{"formula": "Ta4Nb2Mo3W3", "sg": "R-3m", "case": "periodic 1/1 multilayer", "xc": "DFT-r2SCAN", "density of states within about 0.4 eV of the Fermi energy [states/eV per atom]": 0.642}